DFT results

Compound, Symmetry, System, Method, Ionization potential [eV]
orthorhombic Bi2GeO5, "Cmc21, no. 36", "(110)-oriented surface, top layer O, then Bi and Ge, from the bulk band edges", r2SCAN, 5.91